Simulation summary

monoclinic TiNb2N3 (#11), Bi_Ti, 1/4 substitution
functional: DFT-PBEsol
energy of substitution: 7.77 eV

monoclinic TiV7Al4C4 (#6)
functional: SCAN
N(E) within ~0.4 eV of EF: 0.502 states/eV per atom

SnHfO4 (Cmmm), (100) surface, 6.8 Å film
functional: DFT (r2SCAN)
mean distance to the closest neighbouring atom: 1.997 angstrom
separation of the film's two opposite outermost atomic planes: 6.301 angstrom
smallest interatomic separation: 1.946 angstrom

Sr3Ca4 (Cm)
functional: DFT-PBEsol
N(E) within ~0.4 eV of EF: 1.190 states/eV per atom

rhombohedral TiCrCN (#160)
functional: hybrid DFT (HSE06)
remark: not the ground state
calculated band-gap energy: 0.00 eV

YGaO3 (R32)
functional: DFT-PBE
remark: doubtful: it includes the strain energy of another functional's geometry
heat of formation: -2.55 eV atom⁻¹

trigonal In3GaTe2Se2 (#156), neutral V_Se (next to 3 In), 32-site supercell, all Δμ = 0 relative to the elemental phases
functional: MACE-MPA-0+D3(BJ) (machine-learned potential)
defect formation energy: 2.43 eV

cubic Ga16SbAs15 (#217)
functional: DFT (r2SCAN)
calculated maximum gap around the Fermi energy: 0.501 eV
calculated HOMO-LUMO gap: 0.501 eV